DFT results

[r2SCAN] IrGa5 (I4/mcm), 193Ir Mössbauer spectrum: nuclear quadrupole splitting of Ir = -0.60 mm/s, Ir-site V_zz = -3.89 ×10²¹ V/m², EFG asymmetry parameter η at the Ir site = 0.00
[r2SCAN+rVV10] AuScSnSe3 (#62): Au-site V_zz = -33.5 ×10²¹ V/m², EFG asymmetry parameter η at the Au site = 0.15, magnitude of C_Q(Au) = 444 MHz, frequency of the uppermost Au NQR line = 223 MHz
[r2SCAN+rVV10] Zn (0001) deposited on LiGaO2 (100) (remark: this method failed a lab check: a work of adhesion's change between two substrates): work of separation (WoS) = 0.50 J m-2, work of adhesion (limited to the metal's work of cohesion) = 0.50 J m-2, wetting angle = 104 °
[r2SCAN with spin–orbit coupling] VMnNiPt (#47): orbital moment of Ni for a-axis magnetisation = 0.012 Bohr magnetons
[r2SCAN+rVV10] film of bcc Nb (110) on tetragonal NbAs (001) (remark: the work of separation and contact potential missed their lab checks): work of interfacial separation = 3.51 J m-2, interfacial contact potential = 0.17 eV
[r2SCAN] Ca2Ag3Au (Cm), 197Au Mössbauer spectrum: nuclear quadrupole splitting of Au = 1.75 mm/s, Au-site V_zz = 16.0 ×10²¹ V/m², EFG asymmetry parameter η at the Au site = 0.41
[r2SCAN] Ti2Pd3Al (#10): ΔH_f = -0.68 eV per atom
[r2SCAN] IrGa2Al6 (#189): Ir-site V_zz = 24.2 ×10²¹ V/m², EFG asymmetry parameter η at the Ir site = 0.00, magnitude of C_Q(Ir) = 477 MHz, frequency of the uppermost Ir NQR line = 239 MHz